Computed values

PdBr2 in C2/c; r2SCAN+rVV10 shifted to the HSE06 gap; long-wavelength limit of the optical refractive index n_∞: 2.40; high-frequency relative permittivity: 5.76; n at 589 nm: 2.71; long-wavelength refractive-index anisotropy: 0.618; birefringence at a wavelength of 589 nm: 0.899; direct optical absorption onset E_onset at 1 μm⁻¹: 2.40 eV
MnPt2Cu6 in C2/m; DFT (r2SCAN); Mn 3d electron count per atom (filled states): 5.5; normalized first moment of the occupied Mn 3d projected density of states about E_F: -3.11 eV; Pt 5d electron count per atom (filled states): 9.2; normalized first moment of the occupied Pt 5d projected density of states about E_F: -3.49 eV; Cu 3d electron count per atom (filled states): 9.8; normalized first moment of the occupied Cu 3d projected density of states about E_F: -2.85 eV
NaTl2PuI6 in R3, #146; r2SCAN+rVV10; Pu-projected spin moment magnitude from a calculation with spin-orbit coupling: 4.75 Bohr magnetons; net spin magnetic moment including spin–orbit interaction: 4.87 μB per formula unit
Ba5Si8O21 in C2/c, #15; DFT (r2SCAN); effective mass of electrons at an angle of 13° to the crystallographic c axis: 0.44 m_0; electron effective mass at 13° from the normal to the bc plane: 0.49 m_0; effective electron mass in the b direction: 0.51 m_0
ScNiRhSi2 in I-4m2, #119; DFT (r2SCAN); Sc 3d electron count per atom (filled states): 1.9; normalized first moment of the occupied Sc 3d projected density of states about E_F: -2.30 eV; Ni 3d electron count per atom (filled states): 8.9; normalized first moment of the occupied Ni 3d projected density of states about E_F: -2.55 eV; Rh 4d electron count per atom (filled states): 8.4; normalized first moment of the occupied Rh 4d projected density of states about E_F: -3.68 eV
C26H24N2O6 in P-1, #2; r2SCAN+rVV10; average Bader volume per C atom: 10.3 Å^3; average Bader volume per H atom: 5.8 Å^3; average Bader volume per O atom: 15.3 Å^3; average Bader volume per N atom: 9.8 Å^3
FeGa2Se3S in P1, #1; DFT (r2SCAN); barycentre of the filled part of the Se 4p band referenced to the valence band edge E_v: -3.14 eV; S 3p electron count per atom (filled states): 4.7; barycentre of the filled part of the S 3p band referenced to the valence band edge E_v: -3.61 eV
La2Pt4In3Si in P-4m2; DFT (r2SCAN); calculated density: 10.9 g/cm3